DFT results

wurtzite gallium(III) nitride, B(Ga)–H(i) complex, charge +1, atom: N with 1 B at 1.52 Å and 3 Ga at 2.03 to 2.05 Å, 1.5 Å from the defect by HSE06 ΔSCF on r²SCAN geometries (remark: such values missed their lab check) → N 1s core-electron binding energy shift (ΔCEBE) relative to the pristine lattice 0.99 eV
defect complex V_O + 2 F near the heterointerface of an amorphous HfO2 film on amorphous InGa3Zn2O8, 6.3 Å into the amorphous InGa3Zn2O8 from interface 1 by r²SCAN (remark: one site in one model; not checked against measurements) → −ΔE for the capture of 2 free F atoms, with q = 0 before and after capture 9.10 eV, binding energy of 2 F relative to free atoms (positive = bound), with the Fermi level at the conduction band minimum of amorphous InGa3Zn2O8 9.10 eV
a-In–Ga–Zn–O with cation ratio In:Ga:Zn = 2:1:3, O atom (bonded to 2 In and 1 Ga; 2.70 Å from the defect) at an O vacancy holding one H (charge +1; as H on metal; the missing O was bonded to 2 In and 2 Zn; nearest metals In at 1.9 Å, Zn at 1.9 Å, In at 2.4 Å, Zn at 2.4 Å and Zn at 3.7 Å) by r²SCAN (remark: not checked against measurements; a learned potential made the glass; without the cell's charged background, about 0.2 eV higher per unit of positive charge; with the core hole its sign may differ) → initial-state O 1s binding energy relative to the average for oxygen in the defect-free film -0.34 eV, initial-state contribution to the O 1s binding energy shift, referenced to the same atom with no defect present -0.06 eV
monoclinic ordered In0.125Al0.875N [Cm], Er incorporated on the In sublattice, atomically ordered alloy by DD-RSH-CAM (remark: a charge may not be stable; 4f levels left out) → ε(+1/+2) − E_v 0.02 eV, E_c − ε(+1/+2) 5.21 eV
molybdenum [Im-3m], in tension along [221], other stresses relaxed by r²SCAN → volume strain ε_V in tension at ε = 15% 5.7 %, volume strain ε_V in tension at ε = 17.5% 6.9 %, volume strain ε_V in tension at ε = 20% 7.9 %
C-for-B substitution in a suspended h-BN monolayer by rev-vdW-DF2 (remark: such values missed their lab check) → ε(0/+1) − E_v 2.24 eV, Fermi-level position of the +1/0 charge-state transition, with the vacuum level as zero -3.73 eV
gas-phase dissociative electron attachment e⁻ + Al(nPr)Cl → AlCl + nPr⁻ by r²SCAN-D4//ωB97X-D3(BJ) (remark: not checked against measurements) → thermochemical threshold at 0 K 1.60 eV
(001) face of silicon (2×1 structure, rest of the surface covered with H), band of the bend of GeH bonded to two Si (the lower in wavenumber of 2 such; one mode per cell) at the reacting site after the step Cl* + H* → HCl(g) (with both atoms from the first of two neighbouring top atoms that aren't dimerised (SiH-Cl and GeH-H); each site atom also has an outer H), 2.4 nm² cell by r²SCAN+rVV10 (remark: the product may have lower forms) → ν̃_harm 490 cm⁻¹, harmonic vibrational frequency upon H-to-D isotopic substitution 347 cm⁻¹